Formula  System  Theory  Remark  Site-averaged Hf polar displacement δ_a [angstrom]  Average b-axis polar displacement of hafnium atoms [angstrom]  Mean Hf polar displacement ⟨u_c⟩ [angstrom]
perovskite SrHfO3 with Sr partly replaced by 1 Bi and 1 K in 8 formula units  cell relaxed to zero stress, most favorable configuration found, in space group Pm, pseudocubic coordinate system with a ≤ b ≤ c  LDA  not checked against measurements; includes local shifts around the defects  0.000  0.006  0.020